Simulation summary

RPBE on rescaled rev-vdW-DF2 geometries predicts that a layer of atomic N on the Ru(0001) surface (5.2 N atoms/nm²) (remark: the same calculation in rev-vdW-DF2 missed its lab check on pure metals) has a mean adsorption energy per N atom (N taken from gaseous NH3 minus 3/2 H2, negative if exothermic) of 0.27 eV.
BEEF-vdW on rescaled rev-vdW-DF2 geometries predicts that a layer of atomic N on the Ir(111) surface (10.3 N atoms/nm²) (remark: the same calculation in rev-vdW-DF2 missed its lab check on pure metals; metastable, as a structure with two adatoms bonded lies lower) has a mean adsorption energy per N atom (N taken from gaseous NH3 minus 3/2 H2, negative if exothermic) of 1.34 eV.